{"formula": "4H-SiC", "case": "Sr_Si defect, 2a site, CN = 4 (C), d_avg = 1.88 Å", "xc": "HSE06", "zero-phonon line for hole capture in charge state -2 [eV]": 1.78, "relaxation energy for hole capture in charge state -2 [eV]": 0.43, "average phonon energy for hole capture in charge state -2 [meV]": 65, "lower bound on the Huang–Rhys factor S for hole capture in charge state -2": 6.7, "classical barrier for nonradiative hole capture in charge state -2 [eV]": 1.04, "emission peak energy for radiative hole capture in charge state -2 [eV]": 1.34}
{"formula": "GeSi3", "sg": "P-4m2", "case": "Ni_Ge defect, alloy with ordered site occupancies", "xc": "DD-RSH-CAM", "remark": "this method missed its lab check on levels", "zero-phonon line (ZPL) for electron capture at q = 0 [eV]": 0.49, "lattice relaxation energy for electron capture by the 0 charge state [eV]": 0.14, "average phonon energy for electron capture in charge state 0 [meV]": 30, "lower bound on the HR factor for electron capture at charge 0": 4.8, "classical barrier for nonradiative electron capture in the 0 charge state [eV]": 0.20, "photoluminescence peak energy for radiative recombination of a conduction-band electron with the defect in charge state 0 [eV]": 0.34}
{"formula": "monoclinic ZrO2", "sg": "P21/c", "case": "Ag on Zr's site", "xc": "HSE06", "zero-phonon line for hole capture in charge state -3 [eV]": 2.81, "relaxation energy for hole capture in charge state -3 [eV]": 1.10, "average phonon energy for hole capture in charge state -3 [meV]": 57, "lower bound on the Huang–Rhys factor S for hole capture in charge state -3": 19.2, "classical barrier for nonradiative hole capture in charge state -3 [eV]": 0.67, "emission peak energy for radiative hole capture in charge state -3 [eV]": 1.71}
{"formula": "α-Al2O3", "case": "Mg_i defect", "xc": "DD-RSH-CAM", "remark": "a lower state may be missing; this method missed its lab check on levels", "zero-phonon line for hole capture in charge state +1 [eV]": 8.95, "relaxation energy for hole capture in charge state +1 [eV]": 2.68, "average phonon energy for hole capture in charge state +1 [meV]": 67, "lower bound on the Huang–Rhys factor S for hole capture in charge state +1": 39.8, "classical barrier for nonradiative hole capture in charge state +1 [eV]": 3.66, "emission peak energy for radiative hole capture in charge state +1 [eV]": 6.27}
{"formula": "BN", "sg": "F-43m", "case": "W_i defect", "xc": "r²SCAN with HSE06 band edges", "remark": "a lower state may be missing; not converged with the cell's size", "zero-phonon line (ZPL) for electron capture at q = +1 [eV]": 3.20, "lattice relaxation energy for electron capture by the +1 charge state [eV]": 0.54, "average phonon energy for electron capture in charge state +1 [meV]": 133, "lower bound on the HR factor for electron capture at charge +1": 4.0, "classical barrier for nonradiative electron capture in the +1 charge state [eV]": 3.30, "emission FWHM at 300 K for electron capture in charge state +1 [eV]": 0.63}